* SrAlVO5 [C2/c]: r²SCAN+rVV10 calculated widest gap in the density of states around EF 2.649 eV, calculated energy gap between occupied and unoccupied states 2.649 eV
* V3W5 [P4/mmm]: MACE-MPA-0 (machine-learned potential) formation energy from the elements -0.09 eV/atom
* intermetallic Y3Ni8Ag [R3m, #160], scandium-on-yttrium substitution (next to 12 Ni and 4 Y), 1/9 substitution: r2SCAN unit-cell parameter a 4.946 Å, unit cell dimension c 24.33 Å, mean dopant-site bond length (CN = 16) 2.925 Å, per-atom volume change ΔV/V0 -0.991 %
* HfCoAl2, (001) film, about 13 Å thick (on the ordered crystal's own axes): WC work function 3.84 eV
* LaPtAuSi2, (100) film, about 11 Å thick (on the ordered crystal's own axes), with Pd for the outermost Au: PBEsol work function 4.00 eV
* CrOCl [Pmmn], sheet, 1 layer: r2SCAN maximum local spin moment 2.911 μB
* intermetallic ScIrGa2 [Cmcm, #63], (110) slab, film 11.5 angstroms in thickness: r²SCAN+rVV10 specific surface energy 2.06 J m⁻²
* As2Ga3In4Sb5 [P1, #1]: r2SCAN N(E) within ~0.4 eV of EF 0.503 states/eV per atom
* intermetallic Sr2PdGa3 [P-6m2, #187]: HSE06 (remark: doubtful: it includes the strain energy of another functional's geometry) formation energy from the elements -0.61 eV/atom
* Mg6S5Se [C2/m, #12], (010) slab, film 5.5 angstroms in thickness: HSE12s calculated electronic band gap 1.56 eV
* ZnTiO3 (zinc titanium oxide) [Cmc21, #36], (010) slab, film 20.5 angstroms in thickness: HISS calculated smallest direct gap 4.782 eV [expt.: bulk ZnTiO3 (R-3): band gap 3.1 eV]
* Cd2H2O3 [P-3m1, #164], atomically thin sheet, thickness of 2 layers: MGGAC E_vac − E_VBM 4.18 eV
* pyrite-type O2Pb [Pa-3, #205], (110) slab, film 3.8 angstroms in thickness: LDA conduction band minimum below the vacuum level 6.85 eV
* intermetallic MgY2Sc [P4mm, #99], neutral yttrium-site vacancy (next to 4 Sc and 8 Y), 32-atom simulation cell: OFR2 N(E) within ~0.4 eV of EF 1.448 states/eV per atom
* Au5Ag2In6Sb2 (gold silver indium antimonide) [P1, #1], neutral gold-site vacancy (site 4 of 5), 30-atom simulation cell: PBEsol N(E) within ~0.4 eV of EF 0.335 states/eV per atom
* intermetallic Au2In3 [P-3m1, #164]: SevenNet-0 (machine-learned potential) formation energy from the elements -0.20 eV/atom
* intermetallic PtPdNi2 [R-3m, #166], (11-20) slab, film 4.0 angstroms in thickness: r2SCAN specific surface energy 2.01 J m⁻²
* Ge2S3Sb [P-1, #2], neutral antimony-site vacancy, 36-atom simulation cell: HISS N(E) within ~0.4 eV of EF 0.160 states/eV per atom
* Cd6ZnS7 (cadmium zinc sulfide) [I-4m2, #119]: HSE06 calculated widest gap in the density of states around EF 2.183 eV, calculated energy gap between occupied and unoccupied states 2.183 eV
* ordered In0.25Al0.75P0.75Sb0.25 [R3m, #160], (11-20) slab, film 8.1 angstroms in thickness: HSE06 conduction band minimum below the vacuum level 3.96 eV
* Ga7P6Sb [R3m, #160], neutral phosphorus-site vacancy (site 4 of 6), 42-site supercell, all Δμ = 0 relative to the elemental phases: SOGGA11 (remark: doubtful: it includes the strain energy of another functional's geometry) ΔEf 2.87 eV
* GdTaO4 [P2/c], (010) surface, 5.5 Å film: HSE06 E_vac − E_VBM 8.55 eV
* LaCuS2 (lanthanum copper sulfide) [P3m1, #156], (11-20) slab, film 6.1 angstroms in thickness: MACE-MPA-0 (machine-learned potential) specific surface energy 0.54 J m⁻²
* Tl2MnSnCl6 (thallium manganese tin chloride) [R-3, #148], (11-20) slab, film 3.7 angstroms in thickness: r²SCAN+rVV10 (remark: not the ground state; doubtful: the result may have an error that comes from the set-up or the analysis) maximum local spin moment 4.417 μB
* fluorite-type Al2Pt [Fm-3m, #225]: WC N(E) within ~0.4 eV of EF 0.383 states/eV per atom
* intermetallic Zr3Sn [Pm-3m, #221]: r2SCAN bulk modulus 105 GPa
* ordered In0.75Al0.25As0.25Sb0.75 [P3m1, #156], neutral arsenic-on-antimony antisite (site 1 of 3), 32-site supercell, all Δμ = 0 relative to the elemental phases: HSE06 (remark: doubtful: it includes the strain energy of another functional's geometry) ΔEf -0.27 eV
* BaPb3Mg2F12 (barium lead magnesium fluoride) [Amm2, #38]: SevenNet-0 (machine-learned potential) volume per atom 14.7 A^3/atom
* AuSn3 [C2], neutral Au vacancy (site 3 of 3), 32-atom cell: PBEsol N(E) within ~0.4 eV of EF 0.451 states/eV per atom
* ordered Cs0.75Na0.25Pb [P21/m, #11], tin-on-lead substitution (5-fold site), 1/16 substitution: PBEsol substitution energy -0.12 eV
* intermetallic AuAgSn2 [P21/m, #11], (001) slab, film 21.1 angstroms in thickness: PBEsol specific surface energy 0.55 J m⁻²
* intermetallic NdGa6 [P4/nbm, #125], neutral gallium-site vacancy (5-fold site), 28-atom simulation cell: PBEsol average displacement of first-nearest-neighbor atoms away from the defect site -0.475 Å, largest displacement magnitude among host-lattice atoms 0.646 Å